First-principles data

When a Si atom (bonded to 3 Si at 2.35 to 2.42 Å; 2.1 Å from the defect's centre; 4.9 Å into the Si from the interface) at a Si vacancy (charge -2; 4.8 Å into the Si from the interface) in a stack of Si(110)–SiO$_{2}$ interface is calculated with PBEsol ΔSCF on HSE06 geometries (remark: atoms' shifts narrowly missed their lab check; one small model of the interface; the frozen core made Si's shifts 12% too large in test molecules), the ΔBE (Si 2p, same atom, with defect minus without) is -0.93 eV, the Si 2p initial-state shift referenced to the same atom without the defect is -0.75 eV and the final-state term of ΔE$_{B}$(Si 2p) relative to the same atom in the defect-free model is -0.18 eV.